When a Na_Al center in w-AlN (charge +1, spin 3/2, about C3v symmetry, nucleus: N with 3 Al at 1.86 Å and 1 Na at 2.22 Å, 3.49 Å from the atom with the most spin) is calculated with DD-PBE0 on HSE06 geometries, the ¹⁴N isotropic hyperfine coupling constant is 4.22 MHz, the dipolar hyperfine coupling T of ¹⁴N (A∥ = A_iso + 2T) is 4.74 MHz, the ¹⁴N quadrupole coupling constant e²qQ/h is 1.74 MHz and the site spin magnetisation (Voronoi-cell integration) is 0.297 electrons. We ran PBEsol on HSE06 geometries on a Pd_Ga center in wurtzite GaN (space group P6₃mc) (charge +1, spin 1, about C3v symmetry, nucleus: N with 1 Pd at 1.97 Å and 3 Ga at 2.00 Å, 1.97 Å from the atom with the most spin) and found that its ¹⁴N isotropic hyperfine coupling constant is 1.32 MHz, its dipolar hyperfine coupling T of ¹⁴N (A∥ = A_iso + 2T) is -1.00 MHz, its ¹⁴N quadrupole coupling constant e²qQ/h is 3.39 MHz and its site spin magnetisation (Voronoi-cell integration) is 0.059 electrons. When the Mg_B-Si_B associate in hexagonal BN (at the measured lattice, charge +1, spin 1/2, about C1 symmetry, nucleus: N with 3 B at 1.44 to 1.45 Å, 2.39 Å from the atom with the most spin) is calculated with r²SCAN on HSE06 geometries (remark: in a test radical the isotropic part was over 25% off the all-electron value), the ¹⁴N isotropic hyperfine coupling constant is 9.70 MHz and the dipolar hyperfine coupling T of ¹⁴N (A∥ = A_iso + 2T) is 2.77 MHz.